formula & case & functional & shortest Ta–Al separation, defect charge +2 [angstrom] & shortest Ta–Al separation, defect charge +1 [angstrom] & shortest Ta–Al separation, defect charge 0 [angstrom] \\
\hline
AlAs & tantalum interstitial (Taᵢ) & r2SCAN & 2.65 & 2.55 & 2.53 \\